{"compound": "clean Si(001)-2×1", "system": "band of the antisymmetric Si-C stretch of C bonded to four Si (the higher in wavenumber of 2 such; one mode per cell) at the reacting site after the step Si2H6(g) → Si2H5* + H* (at the two atoms of one dimer (bare Si and bare C)), 2.4 nm² cell", "method": "GGA-PBEsol", "remark": "the product may have lower forms; less sure, as it couples to atoms that were held", "harmonic wavenumber [cm-1]": 610}
{"compound": "α-cristobalite SiO2(101) with 4.9 single silanols per nm²", "system": "loss peak (mostly the O-H stretch of weakly hydrogen-bonded OH bonded to Si; the lower in wavenumber of 2 such) in the infrared difference spectrum (after less before, reacting groups only, field normal to the surface, 20 cm-1 line width) of the step O-H* + Si(nPr)(OMe)3 → O-Si(OMe)3* + C3H8, 1.6 nm² cell", "method": "r²SCAN+rVV10", "remark": "such values missed their lab check in r2SCAN+rVV10; the product may have lower forms", "harmonic wavenumber [cm-1]": 3696}
{"compound": "bare Ru(0001)", "system": "band of the Ru-O stretch of O bonded to Ru (one mode per cell) at the reacting site after the step RuO4 → RuO3* + O*, 1.0 nm² cell", "method": "GGA-PBEsol", "remark": "such values missed their lab check in r2SCAN+rVV10; the product may have lower forms", "harmonic wavenumber [cm-1]": 947}
{"compound": "amorphous InGaZnO4 with 6.9 OH/nm²", "system": "band of the rock of CH3 bonded to C (mixed with the C-C stretch of CH3 bonded to C; the 3rd highest in wavenumber of 4 such; 2 modes per cell) at the reacting site before the step O-AlMe(OiPr)* + H2O → O-Al(OH)(OiPr)* + CH4 (earlier: AlMe2(OiPr) monomer binds at O-H and loses Me as CH4), 1.2 nm² cell", "method": "r²SCAN+rVV10", "remark": "such values missed their lab check in r2SCAN+rVV10; one small patch, and a learned potential made the glass", "harmonic band position averaged over modes with intensities as weights [cm-1]": 943, "harmonic vibrational frequency upon H-to-D isotopic substitution [cm-1]": 713}
{"compound": "clean (111) surface of iridium", "system": "band of the Ir-O stretch of O bonded to Ir and Mo (one mode per cell) at the reacting site after the step MoOCl4 → MoOCl3* + Cl*, 1.0 nm² cell", "method": "r²SCAN+rVV10", "remark": "such values missed their lab check in r2SCAN+rVV10; the product may have lower forms", "harmonic wavenumber [cm-1]": 422}
{"compound": "hydroxylated (001) surface of monoclinic HfO2 with 7.6 bridging OH groups per nm²", "system": "band of the symmetric Mo-O stretch of O bonded to two Hf and Mo (one mode per cell) at the reacting site after the step O-H* + O-MoO2Cl* → (O)2MoO2* + HCl (earlier: MoO2Cl2 binds at O-H and loses Cl as HCl), 1.1 nm² cell", "method": "rev-vdW-DF2", "remark": "such values missed their lab check in r2SCAN+rVV10; the product may have lower forms", "harmonic wavenumber [cm-1]": 680}
{"compound": "hydroxylated α-Al2O3(0001), with 15.3 bridging OH per nm²", "system": "band of the antisymmetric Mo-F stretch of F bonded to Mo (mixed with the bend of OH bonded to two Al; the higher in wavenumber of 2 such; 2 modes per cell) at the reacting site after the step O-H* + MoF6 → O-MoF5* + HF, 1.4 nm² cell", "method": "rev-vdW-DF2", "remark": "such values missed their lab check in r2SCAN+rVV10; the product may have lower forms; less sure, as it couples to atoms that were held", "harmonic band position averaged over modes with intensities as weights [cm-1]": 597}
{"compound": "4H-SiC", "system": "P_C–Mg_Si complex, 4H polytype, charge +1, nearly C3v symmetry, local vibrational mode: the 2nd highest of 3, mostly of atoms other than the defect's Mg, in a phonon gap", "method": "RPBE at r²SCAN's lattice", "remark": "its lab check passed, but had no case like this; the ground state's spin is unsure", "harmonic mode frequency ω (96-site supercell, Brillouin zone sampled at one point) [cm-1]": 712}
{"compound": "monoclinic ZrO2", "space_group": "P21/c", "system": "H_i–Cl_O complex, charge -1, at a 3-fold site of O, C1 symmetry, local vibrational mode: the 2nd highest of 3", "method": "PBEsol at r²SCAN's lattice", "harmonic mode frequency ω (72-site supercell, Brillouin zone sampled at one point) [cm-1]": 1123}
{"compound": "clean (110) surface of molybdenum", "system": "band of the C-O stretch of O bonded to C and two Mo (the lower in wavenumber of 2 such; one mode per cell) at the reacting site after the step CoCp(CO)2 → Co(C5H5)(CO)* + CO*, 1.1 nm² cell", "method": "r²SCAN+rVV10", "remark": "such values missed their lab check in r2SCAN+rVV10; the product may have lower forms", "harmonic wavenumber [cm-1]": 1118, "harmonic vibrational frequency upon H-to-D isotopic substitution [cm-1]": 1118}
{"compound": "amorphous Si3N4 with 4.3 NH2 and 4.3 NH per nm²", "system": "band of the antisymmetric N-H stretch of weakly hydrogen-bonded NH2 bonded to Si (one mode per cell) at the reacting site after the step N-H* + HfCl4 → N-HfCl3* + HCl, 1.2 nm² cell", "method": "r²SCAN+rVV10", "remark": "such values missed their lab check in r2SCAN+rVV10; one small patch, and a learned potential made the glass; the product may have lower forms", "harmonic wavenumber [cm-1]": 3576, "harmonic vibrational frequency upon H-to-D isotopic substitution [cm-1]": 2636}
{"compound": "cubic Y2O3", "space_group": "Ia-3", "system": "Zr on Y's site next to interstitial H, charge 0, C1 symmetry, local vibrational mode: the 3rd highest of 3", "method": "HSE06 at r²SCAN's lattice", "harmonic wavenumber [cm-1]": 945}